DFT results

| Crystal | Symmetry | Theory | Remark | ΔH$_{f}$ [eV atom⁻¹] | experiment |
|---|---|---|---|---|---|
| monoclinic Zn$_{2}$LaGe$_{2}$ | C2/m | OFR2 | doubtful: it includes the strain energy of another functional's geometry | -0.50 | - |
| Ba3Mg3Pd3ZnCd2 | Cm | PBEsol | - | -0.41 | - |
| Sn3Zn2SeSTe3 | Cm | optB88-vdW | doubtful: it includes the strain energy of another functional's geometry | -0.36 | - |
| orthorhombic TiLi$_{2}$K$_{2}$Te$_{4}$ | C222 | PET-OMat-S+D3(BJ) (machine-learned potential) | - | -0.95 | - |
| orthorhombic InCd$_{2}$AgSe$_{2}$S$_{2}$ | Fmm2 | rMS-RPBEl | - | -0.45 | - |
| tetragonal CoSi$_{2}$ | P4/mmm | PBEsol | - | -0.45 | CoSi2 (Fm-3m): formation enthalpy -24.6 kcal/mol (298 K) |
| tetragonal V$_{2}$ScYO$_{8}$ | I$\bar{4}$m2 | GAM | - | -2.56 | - |
| monoclinic Zn$_{2}$HgCdSe$_{4}$ | Cm | HSE06 | - | -0.69 | - |
| cubic Si$_{3}$P$_{4}$ | Fd$\bar{3}$m | LDA | - | -0.05 | - |
| Zr2PtCuAl4 | Amm2 | PET-MAD-S 1.6 (machine-learned potential) | - | -0.72 | - |
| tetragonal Sc$_{2}$Y$_{2}$Si$_{2}$N | I4/mmm | HSE06 | - | -1.23 | - |
| rhombohedral Ga$_{3}$Al$_{4}$P$_{6}$Bi | R3m | BEEF-vdW | doubtful: it includes the strain energy of another functional's geometry | -0.41 | - |
| Fr2AgBiCl6 | Fm-3m | PBEsol | - | -1.37 | - |
| Sr2VWO6 | Fm-3m | vdW-DF-cx | not the ground state; doubtful: it includes the strain energy of another functional's geometry | -2.95 | - |
| orthorhombic Al$_{6}$Pt$_{3}$Nb$_{2}$Ta | Cmmm | PET-OMat-S (machine-learned potential) | - | -0.62 | - |
| rhombohedral Sn$_{3}$TiS$_{6}$Se$_{2}$ | R$\bar{3}$m | PET-MAD-S 1.6 (machine-learned potential) | - | -0.73 | - |
| Al3NP2 | P3m1 | r2SCAN | - | -0.73 | - |
| trigonal ZrTaC | P3m1 | LDA | - | -0.60 | - |
| rhombohedral MgSr$_{4}$Te$_{5}$ | R$\bar{3}$m | PBEsol | - | -1.54 | - |
| tetragonal ZnIrNb$_{2}$ | P4/mmm | N12 | - | -0.28 | - |
| tetragonal Ta$_{2}$BaO$_{6}$ | P4/mmm | RPA@r2SCAN | - | -3.17 | - |
| rhombohedral ZnPbSe$_{2}$ | R3m | rVV10 | - | -0.51 | - |
| rhombohedral Zn$_{3}$BeSe$_{4}$ | R3m | PBEsol | - | -0.67 | - |
| Ag2Al | Cm | HSE06 | - | -0.07 | - |
| orthorhombic TaSiC$_{2}$ | Pmn2$_{1}$ | LAK | doubtful: it includes the strain energy of another functional's geometry | 0.01 | - |
| tetragonal Li$_{4}$Au | I4/mmm | HSE06 | - | -0.25 | - |
| MoSi2-type Al$_{2}$Fe | I4/mmm | PBEsol | - | -0.39 | Al2Fe (P-1): formation enthalpy -81.46 kJ/mol (298 K) |
| hexagonal BiHBr$_{2}$ | P6$_{3}$/mmc | MS-PBEl | doubtful: it includes the strain energy of another functional's geometry | -0.22 | - |
| cubic In$_{4}$SbBi$_{3}$ | P$\bar{4}$3m | LDA | - | 0.00 | - |
| hexagonal LiKSe | P$\bar{6}$m2 | PET-MAD-S 1.6+D3(BJ) (machine-learned potential) | - | -1.38 | - |
| orthorhombic SrS$_{3}$ | Aea2 | PBEsol+D3(BJ) | - | -1.38 | - |
| rhombohedral ordered Sn$_{0.5}$Ge$_{2.5}$Pb$_{2}$ | R3m | r2SCAN | - | 0.19 | - |